r2SCAN on r2SCAN+rVV10 geometries run on α-quartz SiO2(0001) with a geminal silanol density of 9.7 nm⁻², surface O atom (bonded to H, and to C of the adsorbate; accepting an H bond from O, donating an H bond to O; 0.7 Å above the adsorbate-free surface's top heavy atom) beside reacted CF2 (turned into CHF2O (with OH from the slab, on Si)), surface concentration Γ = 0.70 nm⁻² (remark: other products may be lower) finished: ground-state partial charge on O from Bader analysis = -1.26 e, Bader charge on O in the core-hole state, including the charge of the hole = -0.74 e
ωB97M-V//r2SCAN+rVV10 run on amorphous HfO2 with 6.7 OH per nm², reaction O-H* + HfCpCl3 → O-HfCl3* + CpH (HfCpCl3 = trichloro(cyclopentadienyl)hafnium) at a full inhibitor layer of bis(dimethylamino)dimethylsilane (bound by SiMe2(NMe2)2 + H* → SiC4H12N* + C2H7N; 1.7 per nm²), less one molecule per cell,, 1.19 nm² cell (remark: not checked against measurements; a higher saddle may lie on the way; an unconfirmed saddle; one patch of a glass that a learned potential made; other bonds change too) finished: ΔE_TS (vs. separated reactants) = -1.09 eV, ΔE‡ (from the adsorbed state) = 0.34 eV, ΔE_TS, inhibited minus uninhibited surface, each at its best site = 0.04 eV
HISS + one-dimensional multiphonon theory with HSE06 coupling run on beta-silicon nitride [P6_3/m, no. 176], gold interstitial defect, total magnetic moment 0 μB for q = +1 and 1 μB for q = 0 (remark: other routes probably dominate; such values missed their lab check badly, and real capture can be far faster) finished: electron capture cross-section σ_n at 300 K via direct multiphonon emission, defect charge q = +1 before capture = 1e-19 cm²
LAK on r2SCAN geometries run on a-InGaZnO4, Ga atom (bonded to 4 O; 3.46 Å from the defect) at an O vacancy (charge 0; the missing O was bonded to 2 In and 1 Zn; nearest metals Zn at 1.7 Å, In at 1.8 Å, In at 2.2 Å, Zn at 2.7 Å and Zn at 3.1 Å) (remark: such values missed their lab check; a learned potential made the glass) finished: ⁷¹Ga C_Q = 13.5 MHz
HSE06 hybrid DFT run on 4H-silicon carbide, chromium atom occupying a silicon lattice site, most stable configuration of each charge state (remark: not checked against measurements) finished: relaxation volume for q = +1, E_F at the VBM = 1.0 Å3, ΔV_rel (q = +1, E_F = E_C) = 1.4 Å3, slope of defect formation energy vs. (001) biaxial tensile strain, charge state +1, Fermi level at VBM = -65 meV/%, rate of change of the formation energy with uniaxial-stress tensile strain along [100], q = +1, Fermi energy at the valence band edge, lowest value over orientations = -29 meV/%, maximum strain derivative of the defect formation energy over orientations, uniaxial tension along [100], charge state +1, Fermi level at the VBM = -18 meV/%
rev-vdW-DF2 run on Sb substituting for one Al atom at a depth of 2.7 Å in Al-terminated γ-TiAl(110), hkl relative to the axes of the 4-atom unit cell (remark: this method missed its lab check on pure metals) finished: substitution energy of Sb for Al (Sb referenced to gas-phase SbH3 minus 3/2 H2, Al to solid Al) = -1.17 eV, impurity segregation energy, E(this site) − E(same site type 5.5 Å deep) = 0.02 eV
r2SCAN+rVV10 run on clean Ru(0001) surface, band of the antisymmetric deformation of CH3 bonded to three Ru (the higher in wavenumber of 2 such; one mode per cell) at the reacting site before the step Me* + H* → CH4 (earlier: CH4 dissociates at a bond to H), lateral cell size 1.0 nm² (remark: such values missed their lab check in r2SCAN+rVV10) finished: harmonic frequency ω = 1349 cm^-1, harmonic wavenumber after deuteration (H → D) = 978 cm^-1
LDA on r2SCAN geometries run on cubic scandium trialuminide [Pm-3m, no. 221], γ-line for a rigid shift of 1/6[11-2] on the (111) plane, interplanar spacing at the slip plane 2.38 Å, 2% biaxial compressive strain in the slip plane (remark: not checked against measurements) finished: γ_usf with in-plane atomic positions held fixed and relaxation along the plane normal = 620 mJ/m², GSFE at full slip (normal relaxation only) = 573 mJ/m²
r2SCAN+SOC + Boltzmann transport with a constant relaxation time run on rhombohedral LuAu3Al7 [R-3c, no. 167], after r2SCAN structural relaxation (remark: the same calculation in r2SCAN missed its lab check on Hall coefficients for a constant mean free path; so anisotropic that a polycrystal's value can lie far from the mean) finished: weak-field ordinary Hall coefficient at 295 K with the magnetic field along the a axis = 6.71 ×10⁻¹⁰ m³/C, low-field ordinary R_H (295 K, H ∥ c) = 0.617 ×10⁻¹⁰ m³/C, ordinary Hall coefficient R_0 in the weak-field limit at 295 K, averaged over directions (negative for electron-like carriers) = 4.68 ×10⁻¹⁰ m³/C
HSE06 on r2SCAN geometries run on a-InGaZnO (In:Ga:Zn = 1:4:1), O atom (neighbours Ga at 1.82 Å (which has 4 O), Ga at 1.89 Å (4 O), Zn at 2.01 Å (5 O); 3.13 Å from the defect) at an O vacancy holding one H (charge +1; as H on metal; the missing O was bonded to 3 Ga; nearest metals Ga at 1.8 Å, Ga at 2.3 Å, Ga at 2.8 Å, Ga at 3.0 Å and Ga at 3.1 Å) (remark: such values missed their lab check; a learned potential made the glass; the sign means little, as η is near 1) finished: ¹⁷O C_Q = -5.05 MHz, EFG asymmetry parameter η = 0.94
rev-vdW-DF2 run on transition state of nitrogen in-diffusion at the (100) surface of rhodium, θ_N = 1.7 atoms/nm², between the lowest energy minima in the depth ranges 0–2.15 Å and 2.15–4.3 Å finished: vertical position of N above the clean surface's outermost atoms = -2.31 Å, distance from the nitrogen atom to its nearest rhodium neighbor = 1.82 Å, atoms-in-molecules (AIM) charge of nitrogen = -0.75 e
r2SCAN meta-GGA run on Al solute at the Σ9(221)[1-10] STGB in bcc Mo, 1 solute atom per 0.89 nm² (remark: this method missed its lab check) finished: ΔE_seg for the most stable segregation site, bulk Mo substitutional reference (negative = attractive) = -0.60 eV
r2SCAN meta-GGA run on a-Ga2O3, Ga atom (neighbours O at 1.80, 1.83, 1.85 and 1.90 Å; nearest metal Ga at 2.78 Å; 4.29 Å from the defect) at an O vacancy (charge +1; the missing O was bonded to 2 Ga; nearest metals Ga at 1.9 Å, Ga at 2.9 Å, Ga at 3.1 Å, Ga at 3.4 Å and Ga at 3.5 Å) (remark: not checked against measurements; a learned potential made the glass; this method's Ga and In couplings were 30 to 70% too small in two measured radicals; the isotropic part lacks core polarization; this form is never the stable one in HSE06) finished: a_iso for ⁶⁹Ga = 29.4 MHz, principal value of A(⁶⁹Ga) with the smallest magnitude = 27.7 MHz, gallium-69 principal hyperfine parameter A of intermediate magnitude = 28.5 MHz, gallium-69 principal hyperfine parameter A of largest magnitude = 32.0 MHz
transition-state theory on optB88-vdW//r2SCAN+rVV10 run on amorphous Si2N2O with 1.7 NH2, 3.4 OH and 3.4 NH per nm², reaction PH2(tBu) → C4H10P* + H* (by P-H scission, with the H going to the surface's N or O, opening one of the surface's Si-N bonds; PH2(tBu) = (tert-butyl)phosphine), 1.18 nm² cell, gas at 10 Pa (remark: r2SCAN+rVV10 missed its lab check on sticking probabilities; its edge-sharing tetrahedra may be unusually reactive; one patch of a glass that a learned potential made; the product can fall back, so it assumes a further step that takes 1 s; the slab has a lower form) finished: log10(r_net / s⁻¹) per site at 150 °C, competing reactions neglected = -15.7, log10(r_net / s⁻¹) per site at 250 °C, competing reactions neglected = -12.8, log10(r_net / s⁻¹) per site at 350 °C, competing reactions neglected = -11.0, log10(r_net / s⁻¹) per site at 450 °C, competing reactions neglected = -11.0
RPBE run on tetragonal tungsten disilicide [I4/mmm, no. 139], aluminum atom occupying a tungsten lattice site (remark: not checked against measurements) finished: defect formation energy relative to the lowest-energy Al site at the W-rich limit where a native defect becomes spontaneous = 6.67 eV, defect formation energy relative to the lowest-energy Al site at the Si-rich limit where a native defect becomes spontaneous = 0.00 eV, E_f − E_f,min for Al sites at mid-range chemical potentials = 3.03 eV
r2SCAN molecular dynamics run on dimerized Si(100) (2×1) precovered with one H per dimer atom and loaded with an additional 2.5 HCl per nm², recoil ejection of H from the surface, single trajectory, H bonded to 1 surface Si atom and 0.32 Å lower than the highest atom, given 4.171 eV of kinetic energy along the outward normal, 1.18 nm² supercell, T = 0 K finished: normal kinetic energy of the H atom at 1.96 fs = 3.42 eV, normal kinetic energy of the H atom at 4.27 fs = 1.97 eV, normal kinetic energy of the H atom at 7.42 fs = 0.83 eV, normal kinetic energy of the H atom at 11.76 fs = 0.40 eV, normal kinetic energy of the H atom at 19.39 fs = 0.23 eV
scalar-relativistic r2SCAN run on isolated system of one neutral rubidium atom and one neutral silver atom, lowest state found, referenced to the free atoms (remark: not checked against measurements) finished: V(r = 0.7 Å) = 867.1 eV, V(r = 0.8 Å) = 530.1 eV, V(r = 0.9 Å) = 322.4 eV, V(r = 1 Å) = 199.1 eV, V(r = 1.1 Å) = 126.0 eV, V(r = 1.2 Å) = 81.51 eV
DFT (PBEsol) run on magnesium oxide, nickel atom occupying a magnesium lattice site, charge state +2 finished: separation between the nickel atom and each of its 6 nearest oxygen atoms = 1.94 Å, k_stretch(Ni–O) for the 6 nearest O atoms = 5.4 eV/Å²
DFT-LDA run on polar Pca2₁ phase of Hf0.5Zr0.5O2 with 3.12 cat.% Pb and compensating vacancies on 1.56% of O sites, zero stress, single Zr16Hf15PbO63 SQS, homogeneous polarization switching via the tetragonal phase (remark: not checked against measurements) finished: ferroelectric switching energy barrier = 57.1 meV per formula unit, energy offset of the reversed-polarization state from the starting state, without dopant migration = 39.4 meV per formula unit, spontaneous polarisation along c, taken as half the switched charge = 51.2 μC/cm²
transition-state theory on rev-vdW-DF2//r2SCAN+rVV10 run on AlN(0001) with three NH2 and one NH3 per four surface Al atoms, reaction N-H* + MoCl5 → N-MoCl4* + HCl, 1.00 nm² surface unit cell, gas-phase pressure of 10 Pa (remark: this method missed its lab check on sticking probabilities; a lower path may exist; a proton moves first, over the path's highest saddle; other bonds change too; the polar slab has an unscreened field) finished: log10 of the back-reaction rate constant in s⁻¹ at 250 °C = -2.1, log10 of the fraction of impinging molecules that react at 250 °C = -4.6
ωB97M-V/SMD//B3LYP-D4 run on aqueous cleavage of the Si-B bond of Si(OH)3-BH3⁻ (a cluster model of boron-doped silicon) by HF2⁻, with 3 extra water molecules treated explicitly, 1 mol L⁻¹ etchant, direct pathway involving no adduct (remark: this method missed its lab check; continuum solvation is poor at so high a charge) finished: gas-phase ΔE_el part of the activation Gibbs energy at 25 °C = 237.3 kJ/mol, continuum solvation contribution to the Gibbs energy of activation at 25 °C = -202.1 kJ/mol, zero-point vibrational energy (ZPVE) contribution to the Gibbs energy of activation at 25 °C = 15.1 kJ/mol, thermal enthalpy contribution to the Gibbs free energy of activation at 25 °C = -4.0 kJ/mol, ΔG‡ − ΔH‡ at 25 °C (entropic term, −TΔS‡) = 59.9 kJ/mol
HISS run on O vacancy in the near-interface region of amorphous HfO2 on a single WSe2 layer, 4.2 Å deep in the a-HfO2 layer measured from interface 2, bonded to 3 Hf (remark: one site in one model; a nearby site is lower; a lower state of another sort isn't counted; not converged with the cell's size; a lower structure may be missing; the same calculation in HSE06 missed its lab check) finished: Hubbard U of the defect level, U_eff, with q = +1 as the middle charge state = -0.78 eV
r2SCAN-D4//PBE0-D3(BJ) run on the gas-phase reaction Ir(Me-amd)3 → Ir(Me-amd)2 + Me-amd, Me-amd: N,N'-dimethylacetamidinato (remark: not checked against measurements) finished: DH_298 (bond dissociation enthalpy) = 248.9 kJ/mol